DFT results

Formula, Symmetry, Case, Theory, Average DOS within approximately ±0.4 eV of the Fermi level [states/eV per atom]
Rh3P2, C222, "substitutional Bi on the P site, substituted fraction x = 1/12", r²SCAN, 0.398